First-principles data

Within r²SCAN, Si (silicon) (Fd$\bar{3}$m) (in tension along [100], other stresses relaxed) is found to have a strain energy at 1% tensile strain of 0.9 meV atom⁻¹, a strain energy at 2.5% tensile strain of 5.4 meV atom⁻¹, a strain energy at 5% tensile strain of 21.7 meV atom⁻¹, a strain energy at 7.5% tensile strain of 48.9 meV atom⁻¹, a strain energy at 10% tensile strain of 86.9 meV atom⁻¹ and a strain energy at 12.5% tensile strain of 135.4 meV atom⁻¹.

AlN (aluminum nitride) (P6$_3$mc) (wurtzite structure, in uniaxial strain normal to (0001), lateral lattice held) was studied in r²SCAN, where its strain energy at 16.5% tensile strain equals 282.9 meV atom⁻¹ and its strain energy at 18% tensile strain equals 321.8 meV atom⁻¹.